Compound	Functional	Remark	Adsorption energy of the adatom attached to the step from the lower terrace, free-atom reference (negative = bound) [eV]
Mo/Pd(111) (single adatom, B step, triangular microfacet)	r2SCAN+rVV10	this method missed its lab check on metal adatoms; the adatom is metastable, as it's lower once it enters or rearranges the surface; functionals disagree on its spin; the slab's magnetism may be an artefact	-4.775
a single Pd adatom at an A step (with a square microfacet) of Ag(111)	DFT (PBEsol)	the same calculation in r2SCAN+rVV10 missed its lab check on metal adatoms	-3.859
Ti/Pt(111) (single adatom, B step, triangular microfacet)	DFT (PBEsol)	the same calculation in r2SCAN+rVV10 missed its lab check on metal adatoms; the adatom is metastable, as it's lower once it enters or rearranges the surface	-8.109
single Ni atom adsorbed at a close-packed step of Ir(100)	r2SCAN+rVV10	this method missed its lab check on metal adatoms; functionals disagree on its spin	-5.246
single Nb atom adsorbed at a close-packed step of Al(100)	RPBE	the same calculation in r2SCAN+rVV10 missed its lab check on metal adatoms; the adatom is metastable, as it's lower once it enters or rearranges the surface; functionals disagree on its spin	-4.689
a single Au adatom at a close-packed step of Rh(100)	r2SCAN+rVV10	this method missed its lab check on metal adatoms; the program warned about an electronic state; the slab's magnetism may be an artefact	-4.217
single Mo adatom at an A step (with a square microfacet) of fcc Co(111)	r2SCAN+rVV10	this method missed its lab check on metal adatoms; the adatom is metastable, as it's lower once it enters or rearranges the surface; functionals disagree on its spin	-3.963
single Pt adatom at an A step (with a square microfacet) of Hf(0001)	RPBE	the same calculation in r2SCAN+rVV10 missed its lab check on metal adatoms; the program warned about an electronic state; the slab's magnetism may be an artefact	-7.273
single W adatom at an A step (with a square microfacet) of Cu(111)	r2SCAN+rVV10	this method missed its lab check on metal adatoms; the adatom is metastable, as it's lower once it enters or rearranges the surface	-4.338
single Ir atom adsorbed at a close-packed step of Nb(110)	RPBE	the same calculation in r2SCAN+rVV10 missed its lab check on metal adatoms; the adatom is metastable, as it's lower once it enters or rearranges the surface; the slab's magnetism may be an artefact	-7.490
single Zr adatom at an A step (with a square microfacet) of Ru(0001)	r2SCAN+rVV10	this method missed its lab check on metal adatoms; the slab's magnetism may be an artefact	-8.011
Ni/Zn(0001) (single adatom, B step, triangular microfacet)	DFT (PBEsol)	the same calculation in r2SCAN+rVV10 missed its lab check on metal adatoms; the adatom is metastable, as it's lower once it enters or rearranges the surface	-4.775
Ni/Os(0001) (single adatom, B step, triangular microfacet)	r2SCAN+rVV10	this method missed its lab check on metal adatoms	-4.802
single Mg adatom at an A step (with a square microfacet) of Ti(0001)	DFT (PBEsol)	the same calculation in r2SCAN+rVV10 missed its lab check on metal adatoms	-2.372